## MnGa4 in Im-3m
PET-OMat-S (machine-learned potential) results
atomic volume: 17.7 Å³/atom